Simulation summary

crystal; system; functional; remark; formation energy taking CH4(g), NH3(g) and H2(g) as reference states [eV]; change in adsorption energy relative to the clean surface (positive = weaker binding) [eV]
CN(ads) on N-precovered Ru(0001) with an N areal density of 5.9 × 10^14 cm⁻²; periodic surface cell of 1.02 square nanometres; rev-vdW-DF2; this method missed its lab check on clean surfaces; 2.34; 0.66